Calculated properties

## Nb5W3 [R-3m], (10-11) surface plane
r2SCAN results
surface formation energy: 3.04 J/m²

## chalcopyrite BeGeAs2
r2SCAN results
EPC constant λ at a p-type doping level of 0.05 holes/atom (r2SCAN): 0.27
logarithmic average phonon frequency ω_log at 0.05 holes per atom in r2SCAN: 27.6 meV
r2SCAN superconducting transition temperature from anisotropic theory with 0.05 holes per atom: 0.0 K
r2SCAN-calculated critical temperature for superconductivity at a hole doping level of 0.05 per atom: 0.0 K

## Ca8N5 [F-43m]
r2SCAN results
shear modulus: 26 GPa
Young's modulus (Y): 67 GPa

## Ag2HgSnTeSe3 [P1]
HSE06 results
cell volume per atom: 29.8 Å³/atom

## GaAl2P3 [Cc]
Boltzmann equation in r2SCAN results
lattice thermal conductivity anisotropy ratio κ_max/κ_min at 300 K (BTE, r2SCAN): 1.13
lowest directional κ_L at 300 K (r2SCAN, phonon BTE): 35.36 W/m·K
⟨Γ/ω⟩ (phonon BTE, r2SCAN, 300 K): 0.40 %
Tr(κ_L)/3 at 300 K from DFT (r2SCAN) and the Boltzmann transport equation: 37.82 W/m·K
mean phonon thermal conductivity κ_ph at 300 K and 20 nm grain size calculated with the r2SCAN functional: 5.39 W/m·K

## NaNd(CO3)2 [Pmc21], (112) surface plane
r2SCAN+rVV10 results
surface formation energy: 0.86 J/m²

## CaNb3O6 [Immm]
r2SCAN+rVV10 results
crystal density: 5.70 g/cm³
ΔE vs. competing phases: 9 meV atom⁻¹
atomization energy per atom: 6.89 eV atom⁻¹

## SrGe(BO3)2 [R-3]
r2SCAN with independent particles and HSE06's gap, at long wavelengths results
independent-particle birefringence Δn in the long-wavelength limit: 0.063
independent-particle refractive index in the long-wavelength limit: 1.71

## Ga2Te5 [C2/m]
an optimally tuned hybrid (PBE-based) results
SR exact-exchange weight from optimal tuning: 22.1 %
quadratic spread of the Wannier function used to tune the functional: 4.05 Å²

## KCuTe [P63/mmc]
r2SCAN results
remark: without LO-TO splitting
highest-frequency Γ mode without LO–TO splitting: 178 cm^-1

## tetragonal silver thiogallate
r2SCAN results
hole effective mass in the heaviest direction: 1.30 mₑ
vertical energy spacing from the valence band edge to the next band below: 0.28 eV
smallest separation ΔE_min to the next band for near-edge hole states: 0.22 eV
depth of the highest opposite-spin valence state below the valence band maximum: 0.00 eV

## SrBi3Fe3TiO12 [R3]
r2SCAN+U results
heat of formation: -2.00 eV atom⁻¹

## Au4Pb3 [Cmcm], (041) surface
r2SCAN results
work function Φ: 4.19 eV

## Sn5SbTe4 [I4/mmm], (114) surface plane
r2SCAN+rVV10 results
surface formation energy: 0.40 J/m²

## scheelite-type sodium lanthanum tungstate [I-4]
HSE06 results
lattice thermal conductivity along the a axis at 300 K from the Boltzmann transport equation with HSE06: 1.69 W/m·K
b-axis lattice thermal conductivity at 300 K (HSE06, phonon BTE): 1.69 W/m·K
phonon thermal conductivity along c at 300 K from Boltzmann transport calculations with the HSE06 hybrid functional: 1.39 W/m·K
κ-weighted median phonon MFP (HSE06, BTE, 300 K): 7.7 nm
average isotopically pure lattice thermal conductivity at 300 K (BTE, HSE06): 1.59 W/m·K
four-phonon scattering fraction for heat-carrying phonons at 300 K (BTE, HSE06): 10.0 %

## potassium ditungstate [P21/c]
r2SCANh results
low-frequency dielectric constant: 16.2

## Hf3SiN2 [P63/mmc]
r2SCAN results
heat of formation: -1.42 eV atom⁻¹

## Pb4SnTe5 [R-3m]
r2SCAN+rVV10 results
K_0: 45 GPa

## tin sesquioxide [R-3]
r2SCAN results
magnetic moment: 0.00 μB/atom

## LuBiTe3 [R3m]
HSE06 results
calculated minimum direct band gap: 1.32 eV

## SrSn3S4 [R-3m]
r2SCAN+rVV10, harmonic results
softest optical mode frequency at the Γ point (r2SCAN, negative for an unstable mode): -37 cm^-1
frequency of the top phonon branch at Γ at the r2SCAN level, ignoring LO-TO splitting: 255 cm^-1
lowest phonon frequency at cell-doubling wave vectors from r2SCAN (negative values denote imaginary modes): -84 cm^-1
r2SCAN most negative phonon frequency (0 if no imaginary modes): -84 cm^-1
maximum phonon frequency (r2SCAN): 274 cm^-1

## KNa2ErI6 [C2]
r2SCAN+rVV10 results
K_0: 12 GPa

## BaMg11Au [C2/m], (010) surface
r2SCAN results
surface formation energy: 0.78 J/m²

## CaPb3Se4 [Pm-3m]
r2SCAN+rVV10 results
crystal density: 7.18 g/cm³
ΔE vs. competing phases: 11 meV atom⁻¹
atomization energy per atom: 3.87 eV atom⁻¹